| compound | functional | remark | minimum energy thermochemically required for the reaction at 0 K [eV] |
|---|---|---|---|
| dissociative electron attachment to gas-phase VOF yielding VO⁻ + F | r2SCAN-D4//ωB97X-D3(BJ) | not checked against measurements | 4.69 |
| dissociative electron attachment to gas-phase SiH3(NH2) yielding SiH2(NH2)⁻ + H | B2GP-PLYP-D3(BJ)//ωB97X-D3(BJ) | not checked against measurements | 2.92 |
| EI fragmentation PtCl(CO)2 + e⁻ → [CO]⁺ + PtCl(CO) + 2e⁻ (gas phase) | PBE0-D3(BJ)//ωB97X-D3(BJ) | not checked against measurements | 15.11 |
| gas-phase dissociative electron attachment e⁻ + LaCp3 → LaCp2 + Cp⁻ | B2GP-PLYP-D3(BJ)//ωB97X-D3(BJ) | not checked against measurements | 2.59 |
| dissociative electron attachment to gas-phase TiO(OH)2 yielding O⁻ and Ti(OH)2 | ωB97M-V//ωB97X-D3(BJ) | not checked against measurements; unsure, as CCSD(T) disagrees | 5.17 |
| gas-phase dissociative ionization e⁻ + SbMe2(NCO) → SbMe2 + NCO⁺ + 2 e⁻ | PBE0-D3(BJ)//ωB97X-D3(BJ) | not checked against measurements | 15.21 |
| gas-phase ion-pair formation e⁻ + InH2Me → InHMe⁺ + H⁻ + e⁻ | PBE0-D3(BJ)//ωB97X-D3(BJ) | not checked against measurements | 8.54 |
| gas-phase dissociative ionization e⁻ + B(NMe2)2 → B(NMe2)⁺ + NMe2 + 2 e⁻ | ωB97M-V//ωB97X-D3(BJ) | not checked against measurements | 11.58 |